Computed values

hybrid DFT (HSE06) run on C [Fd-3m], B on C's site next to S on C's site, charge 0, spin 1/2, about Cs symmetry, nucleus: B with 3 C at 1.55 to 1.56 Å and 1 S at 1.72 Å, part of the defect, 1.72 Å from the atom with the most spin finished: ¹¹B nuclear quadrupole coupling eQV_zz/h = 1.98 MHz, ηQ = 0.07, net spin within the atom's Voronoi cell = 0.006 electrons, s-projected spin magnetization within the atom's PAW sphere = -0.002 electrons, local p-channel spin population (PAW-sphere projection) = -0.009 electrons